formula & system & functional & remark & result \\
\hline
Si(100)-(2×1), with one OH and one H on each dimer, and every OH on the same side of the row & band of the rock of CH3 bonded to N (mixed with the rock of CH3 bonded to C; the lower in wavenumber of 2 such; 4 modes per cell) at the reacting site after the step O-H* + Hf(NEtMe)4 → O-Hf(NEtMe)3* + HNEtMe, 1.2 nm² cell & rev-vdW-DF2 & the product may have lower forms & harmonic vibrational frequency (intensity-weighted average) 1099 1/cm \\
low-cristobalite SiO2(101) (single-silanol coverage: 4.9 nm⁻²) & band of the symmetric Si-Cl stretch of Cl bonded to Si (mixed with the motion of the slab's own bonds; skeletal bend at Si bonded to three Cl and O; one mode per cell) at the reacting site after the step O-H* + Si(nPr)Cl3 → O-SiCl3* + C3H8, in-plane cell area of 1.6 nm² & r2SCAN+rVV10 & such values missed their lab check in r2SCAN+rVV10; the product may have lower forms; less sure, as it couples to atoms that were held & ν̃_harm 456 1/cm; harmonic wavenumber after deuteration (H → D) 455 1/cm \\
β-Si3N4 & C_Si–Hf_Si, charge -2, C1 symmetry, local vibrational mode: the 2nd highest of 2, mainly a stretch of N-C & RPBE at r2SCAN's lattice & - & ν_harm 1224 1/cm \\